orthorhombic Ba5 N5 Ta1 (Pbcm) by r²SCAN -> electron density of states mass 0.50 m_e, effective density of conduction states at 300 K 8.9e+18 per cm³, distance to the next conduction band 0.24 eV, hole mass 3.9 m_e, hole density of states mass 4.2 m_e, effective density of valence states at 300 K 2.1e+20 per cm³
rhombohedral Pt2 Ti3 V3 (R32) by r²SCAN -> largest spin moment within a sphere 0.84 μB